Simulation summary

transition-state theory on HSE06-D3(BJ)//r2SCAN+rVV10 predicts that H2 adsorbed on a full inhibitor layer of (dimethylamino)trimethylsilane (bound by SiMe3(NMe2) + H* → SiC3H9* + C2H7N; 0.7 per nm²) on methylated amorphous SiO₂ with 2.8 Si-CH₃/nm² and 1.4 OH/nm² (model of SiOCH) (A = 1.45 nm² per cell) (remark: r2SCAN+rVV10 missed its lab check on layers' densities and losses; one patch of a glass that a learned potential made; the slab may have a lower form) has a log10 of the rate constant of molecular desorption in s⁻¹ (150 °C) of 11.8, a log10 of the rate constant of molecular desorption in s⁻¹ (250 °C) of 11.7, a log10 of the rate constant of molecular desorption in s⁻¹ (350 °C) of 11.6 and a log10 of the rate constant of molecular desorption in s⁻¹ (450 °C) of 11.6.